Simulation summary

Task: estimate the r²SCAN result for the (001) surface of Cu4AuAl in C2/m.
Answer: γ_surf 1.60 J m-2

Q: What does r²SCAN+rVV10 give for Ta₂Cr₃Si in No. 194?
A: The E_f is -0.30 eV/atom.

Task: estimate the r²SCAN result for Ba2La2MgZr3O12 in P1.
Answer: lattice contribution to the thermal conductivity at 300 K, maximized over direction (Boltzmann equation, r2SCAN functional) 2.32 W m-1 K-1

Q: What does r²SCAN give for Zr8C3N4 in R-3m?
A: The modulus of elasticity in shear is 156 GPa and the modulus of elasticity in tension is 381 GPa.